Calculated properties

Task: estimate the DFT (LDA) result for a Pd_{Sr}[0] center in PdMgSrBa (space group R3m, no. 160) (simulation box of 28 atoms).
Answer: mean density of states in a window of roughly ±0.4 eV centred on E_F 0.601 states/eV per atom

Q: What does r2SCAN-L give for SnIn₂Co₂Sb (space group Cm, no. 8)?
A: The mean density of states in a window of roughly ±0.4 eV centred on E_F is 0.712 states/eV per atom.

Q: What does DFT-PBEsol give for AgPt₂ (space group I4₁/amd, no. 141) (remark: doubtful)?
A: The mean density of states in a window of roughly ±0.4 eV centred on E_F is 0.395 states/eV per atom.

Q: What does DFT (r2SCAN) give for NiPdCo (space group P3m1, no. 156)?
A: The mean density of states in a window of roughly ±0.4 eV centred on E_F is 0.987 states/eV per atom, the degree of spin polarisation around E_F is -67.84 % and the maximum spin magnetic moment on a single atom is 2.025 μB.